Calculated properties

a shorted capacitor of polar (Pca21) Hf0.5Zr0.5O2 (001) between Si-ended CoSi2(001) electrodes, 8 cation planes thick, ordered alloy, fluorite-type CoSi2 strained to fit the film, abrupt single-domain model, polarization counted from cubic fluorite, with 1 O removed for each outermost cation at its top interface; PBEsol on r2SCAN+rVV10 geometries (remark: not checked against measurements; the electrode is strained by up to 5.1%); ΔΦBn (mean of top and bottom interfaces, up minus down polarization) -0.57 eV; energy difference between polarization states (up minus down) 0.86 J/m^2
interstitial H in non-crystalline In-Zn oxide of metal ratio In:Zn = 1:3, 153-atom sample no. 5, Fermi level at the conduction band minimum, against ½H2; DD-PBE0 (remark: a learned potential made the glass; not checked against measurements); E_form (q = +1, most stable site) -0.98 eV; E_form at the most stable site (q = -1, hydride only for q = -1) 0.85 eV; formation energy E_f at the most favorable site for OH with two neighboring trapped electrons at charge -1 0.02 eV
Pca21-phase Hf0.5Zr0.5O2 doped with 6.25% Y and 3.12% Ti (cation-site basis) and containing 1.56% compensating O vacancies (O-site basis), stress-free, one quasi-random Zr15Hf14Y2TiO63 cell; r2SCAN+rVV10; effective CN of Ti 5.6; average bond length lav of Ti 1.986 Å; effective CN of O 3.4; average bond length lav of O 2.135 Å
reaction Ru(acac)2(CO)2* → Ru(CH3C(O)CC(CH3)O)(acac)(CO)2* + H* on Ru/Si-terminated CsCl-type RuSi(110), acac: acetylacetonate; harmonic transition-state theory on RPBE//rev-vdW-DF2 (remark: the reactant is unbound in this method, so this means little); log10 of the forward rate constant in s⁻¹ at 200 °C -5.8; log10 of the forward rate constant in s⁻¹ at 300 °C -2.8; log10 of the forward rate constant in s⁻¹ at 400 °C -0.6
Ia-3 In2O3 containing 1.9×10²¹ Hf atoms/cm³ in place of 6.25% of the In atoms, periodic array of neutral dopants, site beside 6 O, at the undoped r2SCAN lattice, site symmetry 2, no spin-orbit coupling; HSE06 on r2SCAN geometries (remark: not checked against measurements; another form is close in energy, and other methods may prefer it); penetration of the Fermi level into the rigid conduction band of the undoped host filled with as many electrons 1.708 eV; D(EF) for rigid bands of the pure host at matched electron density 2.3e+21 per eV per cm³
Si–O bond cleavage in Si(OH)3-OSiF3 (a cluster model of SiO2) by H3PO4 in aqueous solution, 3 further explicit waters, etchant at 1 mol/L, associative path; PBE0-D3(BJ)/SMD//B3LYP-D4 (remark: this method missed its lab check; the change with temperature is unreliable); log10 of the reaction rate per bond in 1/s from the Eyring equation at 80 °C with 1 M etchant 1.5; log10 of the reaction rate per bond in 1/s from the Eyring equation at 160 °C with 1 M etchant 1.5
two-atom system of uncharged Sc and Pd in free space, lowest electronic state found, relative to the separate atoms; scalar-relativistic Hartree-Fock (remark: not checked against measurements); interatomic potential at 0.25 Å 9984.4 eV; interatomic potential at 0.3 Å 6642.0 eV; interatomic potential at 0.35 Å 4457.0 eV; interatomic potential at 0.4 Å 3115.8 eV; interatomic potential at 0.45 Å 2248.2 eV; interatomic potential at 0.5 Å 1661.6 eV
4H-SiC [P63mc], Co migration by the interstitial mechanism, path: the lowest for long-range travel within one plane, charge 0; PBEsol (remark: not checked against measurements); Em 1.98 eV; ΔVm (> 0 if the migration barrier rises under compression) 5.5 Å3
tetragonal (P42/nmc) Hf0.5Zr0.5O2 with Gd on 12.5% of the cation sites and compensating vacancies on 3.12% of the O sites, clamped to the polar phase's (001) plane at 0% biaxial strain, in its own lowest orientation, one quasi-random Hf14Zr14Gd4O62 cell; r2SCAN (remark: the same calculation in r2SCAN+rVV10 missed its lab check; the tetragonal cell is distorted, and is tetragonal only on average); tr(ε^S)/3 (static, relative) 31.1; static permittivity normal to the film at fixed strain, with its fourfold axis in the film's plane 32.2; lowest principal clamped static permittivity ε^S 27.6; intermediate principal value of the clamped static dielectric tensor 30.2; highest principal component of the static clamped-strain permittivity 35.4
Cu solute atom at the [001] symmetric tilt Σ5 (310) grain boundary in face-centred cubic Ir, one solute atom per 0.94 nm²; PBEsol (remark: only its sign in r2SCAN was checked against measurements); Δ(2γ_int) per solute atom in the Rice-Wang model, solute in the as-cleaved position (negative = embrittling) -0.36 eV
(0001)-oriented wurtzite AlN between short-circuited (110)-oriented NbN electrodes, 8 cation planes thick, rock-salt NbN strained to fit the film, abrupt single-domain model; HSE06 band edges on the r2SCAN+rVV10 line-up (remark: this method missed its lab check); electron Schottky barrier height with polarization pointing away from the interface 3.13 eV; electron SBH at the interface on the head side of the polarization vector 2.39 eV; Φp (P pointing away from the interface) 2.52 eV; hole injection barrier at the electrode to which the polarization points 3.26 eV
reaction Rh(C2H4)2(Cp)* + H* → Rh(C2H4)2* + CpH* on Si-terminated MnP-type RhSi(011) (axes b < a < c); rev-vdW-DF2 (remark: this method missed its lab check; DFT didn't follow the whole path); E_act vs. separately adsorbed reactants 0.93 eV
bixbyite indium(III) oxide [Ia-3], O_{i}, net spin 1 μB at charge +1 and 0 μB at charge 0; HISS + one-dimensional multiphonon theory with HSE06 coupling (remark: the host also self-traps holes; near or past the s-wave limit, so it only shows fast capture; such values missed their lab check badly, and real capture can be far faster); σp (direct multiphonon, 300 K, q = 0) 8.7e-15 cm²
gaseous nHexNH2, name: hexylamine; B2GP-PLYP-D3(BJ)//ωB97X-D3(BJ); vertical IP 9.36 eV; AIE 8.48 eV
N diffusion into the Ni/Si-terminated NiSi(111) surface, axes b < a < c, the most weakly bound atom of an adsorbed layer of 5.2 N atoms/nm² (4 per cell), with the others left on the surface, from its most stable site up to 2.15 Å deep to that 2.15 to 4.3 Å deep; r2SCAN+rVV10 + harmonic transition-state theory on rescaled rev-vdW-DF2 geometries and vibrations (remark: not checked against measurements; the layer reconstructs the surface, and other reconstructions may be lower); lg(k/s⁻¹) at 200 °C -2.3; lg(k/s⁻¹) at 300 °C 0.4; lg(k/s⁻¹) at 400 °C 2.3
antipolar orthorhombic (Pbca) HfO2 with La on 12.5% of the cation sites and F on 6.25% of the anion sites, stress-free, one quasi-random Hf28La4O60F4 cell; HSE06 on r2SCAN+rVV10 geometries (remark: not checked against measurements); ΔE relative to the polar Pca2_1 phase -4.2 meV per formula unit